HSE gives InTa3C (space group Cmcm) an atomic volume of 16 Å³ per atom.